| Formula | Space group | Case | Functional | Remark | Result |
|---|---|---|---|---|---|
| trigonal Rh<sub>3</sub>Zn<sub>2</sub>As | P-3m1, trigonal | - | PET-OMAD-S (machine-learned potential) | - | bulk modulus 189 GPa |
| monoclinic CaSF<sub>6</sub> | C2/m, monoclinic | - | MS1 | - | electron effective mass 1.58 electron masses |
| tetragonal Sc<sub>5</sub>Ru<sub>4</sub>Ga | P4/mmm, tetragonal | - | r²SCAN | - | volume 16.9 Å³ per atom |
| tetragonal Nb<sub>2</sub>MoGe<sub>2</sub> | P4/mbm, tetragonal | - | r²SCAN | - | elastic constant C33 273.6 GPa; elastic constant C44 131.8 GPa; Poisson's ratio (Hill average) 0.276; longitudinal speed of sound in a polycrystal 6.202 km/s; transverse speed of sound in a polycrystal 3.451 km/s; elastic Debye temperature 452.0 K |
| monoclinic Co<sub>2</sub>Ir<sub>3</sub>NiAl<sub>6</sub> | Pm, monoclinic | - | r²SCAN | - | density of states within about 0.4 eV of the Fermi level 0.263 states/eV per atom; spin polarisation near the Fermi level 24.66 %; largest spin moment on one atom 0.931 μB |
| monoclinic C<sub>7</sub>H<sub>6</sub>Bi<sub>2</sub> | P2<sub>1</sub>, monoclinic | - | DSH | - | calculated smallest direct gap 2.467 eV |
| monoclinic Pt<sub>2</sub>Pd<sub>5</sub> | C2/m, monoclinic | - | EAM (force field) | - | shear modulus (Hill average) 61.58 GPa; Young's modulus (Hill average) 170.3 GPa; Poisson's ratio (Hill average) 0.383; longitudinal speed of sound in a polycrystal 4.659 km/s; transverse speed of sound in a polycrystal 2.030 km/s; elastic Debye temperature 279.0 K |
| tetragonal Pt<sub>3</sub>Ni | P4/mmm, tetragonal | - | r²SCAN | - | calculated band gap 0.00 eV |
| rhombohedral ordered Hf<sub>0.75</sub>Ti<sub>0.25</sub>Se<sub>2</sub> | R-3m, rhombohedral | pressure: 1.5 GPa | vdW-DF2 | - | density of states within about 0.4 eV of the Fermi level 0.195 states/eV per atom |
| orthorhombic C<sub>4</sub>H<sub>10</sub>N<sub>2</sub>O<sub>2</sub> | Pnma, orthorhombic | - | r²SCAN+D4 | - | electron effective mass 2.21 electron masses |
| tetragonal FePt<sub>3</sub>Cd<sub>2</sub> | P4/mmm, tetragonal | - | HSE12s | - | density of states within about 0.2 eV of the Fermi level 0.195 states/eV per atom; spin polarisation near the Fermi level -4.22 %; largest spin moment on one atom 3.899 μB |
| tetragonal Ru<sub>3</sub>CoNiAl<sub>5</sub> | P4mm, tetragonal | pressure: 4 GPa | r²SCAN+rVV10 | - | volume 12.3 Å³ per atom |
| triclinic C<sub>6</sub>H<sub>7</sub>FO<sub>3</sub> | P1, triclinic | pressure: 4 GPa | DD-r²SCANH | - | calculated band gap 9.03 eV |
| tetragonal Fe<sub>2</sub>AgGa<sub>3</sub> | P4/mmm, tetragonal | - | PBEsol | - | lowest optical phonon at the zone centre (negative if imaginary) 48.07 cm⁻¹ |
| trigonal V<sub>3</sub>Se<sub>4</sub>Te<sub>2</sub> | P3m1, trigonal | spins antiparallel between neighbouring (11-20) planes | r²SCAN+D3(BJ) | - | magnetic moment 0.00 μB per atom |
| Au3AgSn3 | Cm | +0.5% biaxial strain in the (100) plane | LDA | - | density of states within about 0.2 eV of the Fermi level 0.372 states/eV per atom |
| Hf2FeN | R3m | - | HSE06 | - | calculated band gap 0.00 eV |
| orthorhombic Fe<sub>5</sub>Co<sub>6</sub>Ga | Cmmm, orthorhombic | shear strain of +2.25% between the [001] and [010] directions | PBEsol+DMFT | - | largest lasting moment of a d shell in the paramagnet 2.438 μB; largest instantaneous moment of a d shell 2.689 μB |
| cubic BYNO | Fm-3m, cubic | +1% axial strain in the [111] direction | GLLB-SC | - | electron effective mass 0.83 electron masses |
| orthorhombic Cd<sub>2</sub>FeHgTe<sub>4</sub> | Pmm2, orthorhombic | +2.25% strain along [010], no Poisson relaxation | PBEsol | - | magnetic moment 0.00 μB per atom |
| As2SSe2 | C2/m | - | r²SCAN+D4 | - | hole mass (harmonic mean over directions) 0.445 m_e; median energy of the optical transitions 3.160 eV |
| orthorhombic NbMoPtAl<sub>5</sub> | Pmm2, orthorhombic | - | r²SCAN | - | density of states within about 0.2 eV of the Fermi level 0.404 states/eV per atom |
| monoclinic tin disulfide | P2<sub>1</sub>/c, monoclinic | - | rev-vdW-DF2 | - | volume 27.0 Å³ per atom |
| tetragonal ordered AlP<sub>0.2</sub>Sb<sub>0.8</sub> | I-4, tetragonal | - | SCAN | doubtful | electron effective mass 0.33 electron masses |
| Sr3Mn2O7 | I4/mmm | - | PBE+U | - | formation energy -2.61 eV per atom |
| monoclinic ordered CaTe<sub>0.8</sub>Se<sub>0.2</sub> | C2/m, monoclinic | - | r²SCAN | - | volume 31.3 Å³ per atom |
| hafnium indium carbide MAX phase | - | -2% axial strain in the [1-100] direction | r²SCAN | - | volume 17.3 Å³ per atom |
| ZnIn2SnN4 | Pm | on the lattice of ZnGa2SnN4 | r²SCAN+rVV10 | doubtful: the gap is so narrow that the bands may be crossed or inverted | calculated smallest direct gap 0.135 eV |
| rhombohedral Pb<sub>3</sub>Cu<sub>2</sub>SSe<sub>4</sub> | R3m, rhombohedral | - | r²SCAN | - | formation energy -0.35 eV per atom |
| rhombohedral gallium phosphide | R-3m, rhombohedral | shear strain of +4.5% between the [11-20] and [1-100] directions | SevenNet-l3i5 (machine-learned potential) | - | energy relative to the unstrained cell 3.896 meV/atom; shear stress 1.322 GPa |
| monoclinic C<sub>18</sub>H<sub>16</sub>O<sub>4</sub>S<sub>2</sub> | P2<sub>1</sub>/c, monoclinic | pressure: 4 GPa | rVV10 | doubtful: the cell isn't fully relaxed | electron effective mass 5.38 electron masses |
| rhombohedral Ni<sub>3</sub>Te<sub>4</sub> | R-3m, rhombohedral | pressure: 20 GPa | HSE06 | - | density of states within about 0.2 eV of the Fermi level 0.481 states/eV per atom |